SCAN+rVV10 predicts that a neutral W vacancy (V$_{W}$) in tetragonal Ti$_{4}$WIn$_{3}$ (P4/mmm, No. 123) (32-atom cell, from the pure elements) (remark: doubtful: it includes the strain energy of another functional's geometry) has a formation energy of 2.07 eV. r²SCAN gives a neutral Sb vacancy (V$_{Sb}$) (site 3 of 3) in monoclinic GaAl$_{5}$As$_{3}$Sb$_{3}$ (Pm, No. 6) (24-atom cell, from the pure elements) a formation energy of 3.72 eV.